DFT results

[GGA-PBEsol] SrLaScSnO₆ (R3): volume = 13.2 Å³/atom
[GGA-PBEsol] Sr₄Ni₃PdIn₄ (Pm): density of states within about 0.4 eV of the Fermi level = 0.621 states/eV per atom, energy of mixing from SrPdIn and SrNiIn in the Pnma structure = 0.971 meV/atom
[r2SCAN+D3(BJ)] NbTi₂Mo₂S₁₀ (Cm), V(Ti)⁰ (site 2 of 2), 30-atom cell (remark: doubtful: the cell, or its vacuum, may be too small for this result): density of states within about 0.4 eV of the Fermi level = 0.386 states/eV per atom
[HISS] Fe₃IrSi₄ (R3), V(Si)⁰ (next to 5 Fe, 2 Ir and 6 Si), 32-atom cell: density of states within about 0.4 eV of the Fermi level = 0.151 states/eV per atom, spin polarisation near the Fermi level = 21.35 %, net spin moment of the cell = 20.65 μB, largest spin moment on one atom = 2.338 μB
[r2SCAN meta-GGA] B2 CoAl (Pm3̄m), Ni(Co), 1 in 16: density of states within about 0.4 eV of the Fermi level = 0.496 states/eV per atom
[rMGGAC] VMo₄ (C2/m): density of states within about 0.2 eV of the Fermi level = 0.503 states/eV per atom
[GGA-PBEsol] Au4Cu (I4/m), (100) surface, 12.8 Å film: mean distance to the nearest neighbour = 2.722 Å, distance between the film's outermost nuclei = 11.99 Å, shortest distance between two atoms = 2.650 Å
[BLYP] ScBi₃S₆ (010) surface (P2₁/m), 7.7 Å film: ionization energy = 5.19 eV
[r2SCAN meta-GGA] Ti₂WRu (110) surface (P4/mmm), 10.9 Å film: density of states within about 0.2 eV of the Fermi level = 1.089 states/eV per atom
[MACE-MPA-0 (machine-learned potential)] BaPtAs2O8 (C2/m), Sb substituting for As, 1 in 6: substitution energy = 0.55 eV
[r2SCAN meta-GGA] Y₂Rh₃Sn₅ (P2₁), Cd(Sn) (site 5 of 5), 1 in 20: substitution energy = 1.04 eV
[HSE06 hybrid DFT] Ti₂V₂Cu (Fmmm): computed band gap = 0.00 eV
[DFT-LDA] Sc₅AsTe₅ (100) surface (C2/m), 6.0 Å film: work function = 4.24 eV
[HSE06+D3(BJ)] ordered ScSbSe₁.₅Te₁.₅ (Cm), freestanding sheet, 2 layers (remark: doubtful): electron affinity = 3.97 eV
[HSE12] LaNi₄Si (Cmmm), V(Si)⁰, 36-atom cell: density of states within about 0.4 eV of the Fermi level = 0.319 states/eV per atom
[r2SCAN+rVV10] PdSeO₃ (C2/m), freestanding sheet, 1 layer: ionization energy = 4.87 eV
[GGA-PBEsol] Sr₂RuGa₃ (101̄0) surface (P6₃/mmc), 9.9 Å film: density of states within about 0.2 eV of the Fermi level = 0.610 states/eV per atom
[SOGGA] Ta₃WMn₂ (110) surface (P4/mmm), 8.7 Å film: density of states within about 0.2 eV of the Fermi level = 0.927 states/eV per atom
[HISS] SrMg₄Ga₂ (100) surface (Cmmm), 4.5 Å film: computed band gap = 0.00 eV
[HISS] YbBr2 (Pbca), (010) surface, 13.5 Å film: electron affinity = 3.12 eV
[GGA-PBEsol] ordered HfSb₀.₂₅As₀.₅P₀.₂₅ (P6̄m2): density of states within about 0.4 eV of the Fermi level = 0.281 states/eV per atom
[HSE06 hybrid DFT] Sc₂Ni₁₂P₇ (P6̄), V(Sc)⁰ (18-fold site), 42-atom cell: density of states within about 0.4 eV of the Fermi level = 0.387 states/eV per atom
[GGA-PBEsol] LaRuGe (100) surface (P4/nmm), 8.6 Å film: work function = 3.37 eV
[MACE-MPA-0 (machine-learned potential)] Mg3AgCu2 (P4/mmm): volume = 16.6 Å³/atom